Al1 Ni1 in Pm3̄m, No. 221, Sn_Al defect; RPBE (remark: not checked against measurements); E_f − E_f,min for Sn sites, Ni-rich limit bounded by zero native defect formation energy 0.00 eV; E_f − E_f,min for Sn sites, Al-rich limit bounded by zero native defect formation energy 0.00 eV; ΔEf relative to the most stable Sn site (midpoint chemical potentials) 0.00 eV